Computed values

Within PET-OMat-S (machine-learned potential), MgCd4S2Se3 (R3m) is found to have a bulk elastic modulus of 48 GPa.

Within r²SCAN, Ge2 Y1 (I41/amd) is found to have a bulk elastic modulus of 77 GPa.

Al4 Fe1 Ga2 Sc2 (I4/mmm) was studied in GGA-PBEsol, where its bulk elastic modulus equals 95 GPa.

Nb3Pt2 (P63/mmc) was studied in r²SCAN, where its bulk elastic modulus equals 184 GPa.

N3 Pt2 Sb1 (P21) was studied in PET-MAD-S 1.6 (machine-learned potential) (remark: doubtful: it relaxed to a cell whose proportions differ from the given one's by over 8%), where its bulk elastic modulus equals 93 GPa.

Ir3Mg4 (R-3m) was studied in HSE (remark: doubtful: it relaxed to a cell whose proportions differ from the given one's by over 8%), where its bulk elastic modulus equals 114 GPa.

Within PET-OMat-S (machine-learned potential), Hf1 O4 W1 (C2/m) is found to have a bulk elastic modulus of 163 GPa.

Within r²SCAN, Al1 Co2 Rh2 Ti2 Zn1 (P-4m2) is found to have a bulk elastic modulus of 206 GPa.

Ti4NiAg (P4/mmm) was studied in HSEsol, where its bulk elastic modulus equals 145 GPa.

Within PET-OMat-S (machine-learned potential), Cr1 Fe1 Pt2 (C2/m) is found to have a bulk elastic modulus of 238 GPa.

vanadium hemicarbide (V2C) (P-3m1) was studied in SevenNet-l3i5 (machine-learned potential), where its bulk elastic modulus equals 208 GPa.

Within HISS, ordered Mg0.25Zn0.75Po (P-43m) is found to have a bulk elastic modulus of 41 GPa.